Simulation summary

Formula  Space group  Case  Theory  Largest shift of a host atom [Å]
Ti  P6/mmm  neutral interstitial O atom, supercell of 36 atoms  DFT-PBEsol  0.121
SrPt2  Fd-3m  neutral interstitial H atom, supercell of 24 atoms  DFT-r2SCAN  0.134
B11 TiCu  -  neutral Ti vacancy, supercell of 32 atoms  DFT-PBE  0.232
TaWTe4  P-6m2  neutral Te interstitial, 24-atom cell  rev-vdW-DF2  0.435
6R-CaGe2  R-3m  neutral Ca interstitial, 24-atom cell  DFT-r2SCAN  0.301
rock salt TaC  -  neutral interstitial O atom, supercell of 32 atoms  DFT-PBE  0.356
ordered InP0.2As0.8  Cm  neutral interstitial H atom, supercell of 30 atoms  DFT-r2SCAN  0.506
TaNbCN  P3m1  neutral N interstitial, supercell of 36 atoms  DFT-PBEsol  0.694
InGaTe2  R-3m  neutral Ga interstitial, 28-atom cell  DFT-r2SCAN  1.127
zinc blende AlAs  F-43m  neutral interstitial Li atom, supercell of 54 atoms  DFT-r2SCAN  0.060
YAlO3  Pnma  neutral O vacancy (4-fold site), 40-atom cell  DFT-r2SCAN  0.040
TiNbCN  R3m  neutral interstitial H atom, supercell of 28 atoms  DFT-PBEsol  0.149
PdTeSe  P3m1  neutral Pd interstitial, 27-atom cell  DFT-PBEsol  0.310
CaZnBiF  P4/nmm  neutral interstitial H atom, supercell of 32 atoms  DFT-r2SCAN  1.238
alpha-Ga4GeO8  C2/m  neutral O interstitial, 26-atom cell  DFT-PBE  0.931
WIrO4  Cmmm  neutral H interstitial, 24-atom cell  DFT-PBEsol  0.332